Compound, Symmetry, System, Method, Result
α-YSF, P4/nmm, "substitutional Cl impurity at the S site, growth conditions most conducive to defect formation", r2SCAN with HSE06 band edges, ΔEf(q = +1) with the Fermi energy at the VBM -2.29 eV; ΔEf(q = 0) with the Fermi energy at the VBM -0.04 eV
BiGaTe, Cm, "interstitial H, in the growth that favours it most", r2SCAN+rVV10 with HSE06 band edges, ΔEf(q = +1) with the Fermi energy at the VBM 0.75 eV; ΔEf(q = 0) with the Fermi energy at the VBM 1.98 eV; ΔEf(q = -1) with the Fermi energy at the VBM 2.34 eV